DFT results

Formula & Case & Theory & Recoil atom kinetic energy after 3.61 fs [eV] & Recoil atom kinetic energy after 5.45 fs [eV] & Recoil atom kinetic energy after 7.49 fs [eV] & Recoil atom kinetic energy after 11.2 fs [eV] & Recoil atom kinetic energy after 16.95 fs [eV] & Recoil atom kinetic energy after 25.17 fs [eV] \\
\hline
N2OSi2 & struck Si lattice atom, sinoite structure, axes c < b < a, bonded to 3 N and 1 O, 200-atom cell at 0 K, kicked about 3° off [001], 12° from pointing at a bonded neighbour, on a line that passes 0.2 Å from the Si atom 4.8 Å ahead, one trajectory after a recoil of 22.6 eV & r2SCAN molecular dynamics & 16.43 & 8.96 & 3.67 & 1.58 & 0.93 & 0.37 \\